(Be, Ge)-codoped w-AlN with Be on 8.33% and Ge on 8.33% of cation sites (cell relaxed to zero stress, single Al$_{40}$Be$_4$Ge$_4$N$_{48}$ SQS, all units switched together via the layered hexagonal phase) was studied in DFT (LDA) (remark: not checked against measurements), where its energy barrier to polarisation reversal, ΔE$_b$ equals 224.7 meV per formula unit, its reaction energy of polarization switching, E$_{final}$ − E$_{initial}$, without dopant rearrangement equals 0.0 meV per formula unit and its P$_s$ along c (ΔP/2) equals 138.2 μC cm⁻².
Within transition-state theory on r2SCAN+rVV10, the reaction SiCl3* + H* → SiCl2* + HCl(g) (elimination from an adsorbed fragment; the group's Cl leaves with the other site's H, and its Si atom bonds to that site) at neighbouring atoms of two dimers in one row (Ge-SiCl3 and Ge-H) on otherwise H-terminated Ge(001)-(2×1) (2.56 nm² supercell) (remark: not checked against measurements) is found to have a base-10 logarithm of the barrier-crossing rate constant in s⁻¹ at 300 °C of -10.5, a base-10 logarithm of the barrier-crossing rate constant in s⁻¹ at 400 °C of -6.9 and a base-10 logarithm of the barrier-crossing rate constant in s⁻¹ at 500 °C of -4.2.
Within r2SCAN+rVV10, the ligand transfer F* + TiCl4 → Cl* + TiFCl3, which hands Cl to a top Sn atom (originally bonded to 5 O and 1 F) on fluorinated rutile SnO2(110), with 9.3 F per nm² (1.29 nm² cell) (remark: this method missed its lab check on barriers; a higher saddle may lie on the way; a more strongly bound state lies off this path; sensitive to the slab's thickness) is found to have a max_(i<j) (E$_j$ − E$_i$) along the reaction path, including desorption of 0.51 eV.
Os impurity in RhSi [Pnma] (rich limits from the elemental reference phases or the onset of spontaneous vacancy formation, neglecting secondary compound phases) was studied in RPBE on r2SCAN geometries (remark: the same calculation in r2SCAN missed its lab check), where its Q (V_Rh mechanism, equilibrium, Rh-rich, from the most stable site) equals 5.53 eV and its equilibrium E$_a$ for Rh-vacancy-assisted diffusion from the ground-state site, Si-rich equals 3.95 eV.